First-principles data

1. Co3GaGe2 (P6/mmm), neutral vacant germanium site (Va_Ge), 36-atom host supercell: DFT (LDA) (remark: doubtful) net spin magnetization integrated over the cell 6.164 μ_B
2. LaAu2GaSi (P4/nmm): DFT-HSE06 (remark: doubtful: it includes the strain energy of another functional's geometry) formation energy from the elements -0.75 eV per atom
3. Co2Pt2Ni3 (P-1): DFT-PBEsol near-Fermi-level density of states (DOS, window half-width ≈ 0.4 eV) 1.214 states/eV per atom, spin polarisation in the vicinity of the Fermi level -53.16 %, maximum site-projected spin moment 1.809 μ_B
4. ScPd2Ga(110) (Fm-3m), slab thickness = 20.0 Å: DFT-PBEsol near-Fermi-level density of states (DOS, window half-width ≈ 0.2 eV) 0.530 states/eV per atom
5. SnSb11 (P3m1), neutral antimony interstitial (Sb_i), 48-atom host supercell: DFT-r2SCAN near-Fermi-level density of states (DOS, window half-width ≈ 0.4 eV) 0.294 states/eV per atom
6. UVC2 (Pnma), neutral vacant uranium site (Va_U), 32-atom host supercell: HSEsol (remark: doubtful: the average over energy may be far from the value at the Fermi level itself, and can even change the other way) near-Fermi-level density of states (DOS, window half-width ≈ 0.4 eV) 0.494 states/eV per atom
7. VRh6Al (P4/mmm): DFT-r2SCAN a 5.362 Å, c 3.765 Å
8. Ga2AlAs2P (F222): OFR2 (remark: doubtful: it includes the strain energy of another functional's geometry) formation energy from the elements -0.02 eV per atom
9. BaHBr2 (P2/m), neutral vacant barium site (Va_Ba) (16-fold site), 32-atom host supercell: DFT (LDA) maximum site-projected spin moment 0.000 μ_B
10. Pd3In (Pm-3m), arsenic on the indium site (As_In), 1-in-8 replacement: TM near-Fermi-level density of states (DOS, window half-width ≈ 0.4 eV) 0.738 states/eV per atom
11. Y8SiSe3S4 (R-3m), neutral Y interstitial, 32-atom cell: DFT-PBEsol near-Fermi-level density of states (DOS, window half-width ≈ 0.4 eV) 0.434 states/eV per atom
12. In6Se5S (P3m1), Zn substituting for In (site 2 of 6), 1 in 18: r2SCAN+D3(BJ) a 4.004 Å, c 24.71 Å, average distance from the impurity site to the 4 nearest atoms 2.496 Å, change in average atomic volume -1.392 %